{"formula": "tetragonal LaYCuZn", "sg": "P4mm", "xc": "DFT-r2SCAN", "average partial charge on lanthanum by Bader partitioning [e]": 1.13, "average partial charge on yttrium by Bader partitioning [e]": 1.50, "average partial charge on copper by Bader partitioning [e]": -1.38, "average partial charge on zinc by Bader partitioning [e]": -1.25}
{"formula": "La3Ru2Cu4", "sg": "C2/m", "xc": "DFT-r2SCAN", "average partial charge on lanthanum by Bader partitioning [e]": 1.44, "average partial charge on ruthenium by Bader partitioning [e]": -1.11, "average partial charge on copper by Bader partitioning [e]": -0.53}
{"formula": "monoclinic Sc6GeP2S3", "sg": "C2/m", "xc": "DFT-r2SCAN", "average partial charge on scandium by Bader partitioning [e]": 1.67, "average partial charge on germanium by Bader partitioning [e]": -1.82, "average partial charge on phosphorus by Bader partitioning [e]": -1.85, "average partial charge on sulfur by Bader partitioning [e]": -1.50}
{"formula": "LiScVF6", "sg": "P42nm", "xc": "r2SCAN+U", "average partial charge on lithium by Bader partitioning [e]": 0.93, "average partial charge on scandium by Bader partitioning [e]": 2.25, "average partial charge on vanadium by Bader partitioning [e]": 1.64, "average partial charge on fluorine by Bader partitioning [e]": -0.80}
{"formula": "monoclinic NiAu6", "sg": "C2/m", "xc": "DFT-r2SCAN", "average partial charge on nickel by Bader partitioning [e]": 0.43, "average partial charge on gold by Bader partitioning [e]": -0.07}
{"formula": "monoclinic CsTl3In2I6", "sg": "C2/m", "xc": "r2SCAN+rVV10", "average partial charge on cesium by Bader partitioning [e]": 0.79, "average partial charge on thallium by Bader partitioning [e]": 0.59, "average partial charge on indium by Bader partitioning [e]": 0.64, "average partial charge on iodine by Bader partitioning [e]": -0.64}
{"formula": "trigonal Ba2Sr7", "sg": "P-31m", "xc": "DFT-r2SCAN", "average partial charge on barium by Bader partitioning [e]": 0.23, "average partial charge on strontium by Bader partitioning [e]": -0.07}
{"formula": "triclinic C7H9N2NaO6", "sg": "P-1", "xc": "r2SCAN+rVV10", "average partial charge on sodium by Bader partitioning [e]": 0.90, "average partial charge on carbon by Bader partitioning [e]": 0.34, "average partial charge on oxygen by Bader partitioning [e]": -1.02, "average partial charge on nitrogen by Bader partitioning [e]": -0.46, "average partial charge on hydrogen by Bader partitioning [e]": 0.42}
{"formula": "tetragonal La2Rh4ZnGe3", "sg": "P-4m2", "xc": "DFT-r2SCAN", "average partial charge on lanthanum by Bader partitioning [e]": 1.60, "average partial charge on rhodium by Bader partitioning [e]": -0.83, "average partial charge on zinc by Bader partitioning [e]": 0.22, "average partial charge on germanium by Bader partitioning [e]": -0.04}
{"formula": "cubic NiSnGe", "sg": "F-43m", "xc": "DFT-r2SCAN", "average partial charge on nickel by Bader partitioning [e]": -0.42, "average partial charge on tin by Bader partitioning [e]": 0.51, "average partial charge on germanium by Bader partitioning [e]": -0.09}
{"formula": "rhombohedral La8Ir3Te4Se", "sg": "R-3m", "xc": "r2SCAN+rVV10", "average partial charge on lanthanum by Bader partitioning [e]": 1.54, "average partial charge on iridium by Bader partitioning [e]": -1.95, "average partial charge on tellurium by Bader partitioning [e]": -1.27, "average partial charge on selenium by Bader partitioning [e]": -1.38}
{"formula": "tetragonal Ca2NiIrN2", "sg": "P42/mnm", "xc": "DFT-r2SCAN", "average partial charge on calcium by Bader partitioning [e]": 1.46, "average partial charge on nickel by Bader partitioning [e]": 0.18, "average partial charge on iridium by Bader partitioning [e]": -0.27, "average partial charge on nitrogen by Bader partitioning [e]": -1.41}
{"formula": "Na2PbCdTe4", "sg": "I-4", "xc": "r2SCAN+rVV10", "average partial charge on sodium by Bader partitioning [e]": 0.84, "average partial charge on lead by Bader partitioning [e]": 0.66, "average partial charge on cadmium by Bader partitioning [e]": 0.59, "average partial charge on tellurium by Bader partitioning [e]": -0.73}
{"formula": "orthorhombic Y2RhAu", "sg": "Amm2", "xc": "DFT-r2SCAN", "average partial charge on yttrium by Bader partitioning [e]": 1.67, "average partial charge on rhodium by Bader partitioning [e]": -1.67, "average partial charge on gold by Bader partitioning [e]": -1.66}
{"formula": "double perovskite La2MgSnO6", "xc": "DFT-r2SCAN", "average partial charge on lanthanum by Bader partitioning [e]": 2.15, "average partial charge on magnesium by Bader partitioning [e]": 1.76, "average partial charge on tin by Bader partitioning [e]": 2.52, "average partial charge on oxygen by Bader partitioning [e]": -1.43}
{"formula": "tetragonal Ba2PdPt4As3", "sg": "P-4m2", "xc": "DFT-r2SCAN", "average partial charge on barium by Bader partitioning [e]": 1.32, "average partial charge on palladium by Bader partitioning [e]": -0.17, "average partial charge on platinum by Bader partitioning [e]": -0.59, "average partial charge on arsenic by Bader partitioning [e]": -0.03}
{"formula": "orthorhombic Ti3GeO8", "sg": "C222", "xc": "DFT-r2SCAN", "average partial charge on titanium by Bader partitioning [e]": 2.37, "average partial charge on germanium by Bader partitioning [e]": 2.58, "average partial charge on oxygen by Bader partitioning [e]": -1.21}
{"formula": "orthorhombic HfNbN2", "sg": "Pbcm", "xc": "DFT-r2SCAN", "average partial charge on hafnium by Bader partitioning [e]": 2.00, "average partial charge on niobium by Bader partitioning [e]": 1.58, "average partial charge on nitrogen by Bader partitioning [e]": -1.79}
{"formula": "orthorhombic ordered Ba0.5Ca0.5Au", "sg": "Amm2", "xc": "DFT-r2SCAN", "average partial charge on barium by Bader partitioning [e]": 1.22, "average partial charge on calcium by Bader partitioning [e]": 1.40, "average partial charge on gold by Bader partitioning [e]": -1.31}
{"formula": "monoclinic Ca4GeBr4", "sg": "C2/m", "xc": "r2SCAN+rVV10", "average partial charge on calcium by Bader partitioning [e]": 1.45, "average partial charge on germanium by Bader partitioning [e]": -2.39, "average partial charge on bromine by Bader partitioning [e]": -0.85}
{"formula": "monoclinic Ta6Mo2Os", "sg": "C2/m", "xc": "DFT-r2SCAN", "average partial charge on tantalum by Bader partitioning [e]": 0.47, "average partial charge on molybdenum by Bader partitioning [e]": -0.51, "average partial charge on osmium by Bader partitioning [e]": -1.84}
{"formula": "monoclinic Mg4Ag2Ga5", "sg": "P2/m", "xc": "DFT-r2SCAN", "average partial charge on magnesium by Bader partitioning [e]": 1.55, "average partial charge on silver by Bader partitioning [e]": -1.14, "average partial charge on gallium by Bader partitioning [e]": -0.79}
{"formula": "MoAlB MAB phase", "xc": "DFT-r2SCAN", "average partial charge on molybdenum by Bader partitioning [e]": -0.24, "average partial charge on aluminum by Bader partitioning [e]": 1.19, "average partial charge on boron by Bader partitioning [e]": -0.95}
{"formula": "tetragonal ThSiS", "sg": "I4/mmm", "xc": "DFT-r2SCAN", "average partial charge on thorium by Bader partitioning [e]": 2.00, "average partial charge on silicon by Bader partitioning [e]": -0.72, "average partial charge on sulfur by Bader partitioning [e]": -1.28}